Q: What does PBEsol give for a 2D sheet of ordered InSe0.5S0.5 (remark: doubtful)?
A: The ionisation energy is 6.3 eV.

Task: estimate the RPBE result for the barium strontium titanium oxide Ba2SrTi3O9 in No. 25.
Answer: calculated direct band gap 2.435 eV